First-principles data

compound & symmetry & functional & lowest optical phonon at the zone centre (negative if imaginary) [cm⁻¹] \\
\hline
V$_2$CoPd & P4/mmm, tetragonal & SevenNet-l3i5 (machine-learned potential) & 101.1 \\
Zr$_6$CN$_2$ & P$\bar{3}$1m, trigonal & MACE-MPA-0 (machine-learned potential) & 124.2 \\
Hf$_2$AlC MAX phase & - & PET-MAD-S 1.6 (machine-learned potential) & 55.04 \\
Ca4Al2N & I41/amd & PBEsol & 76.99 \\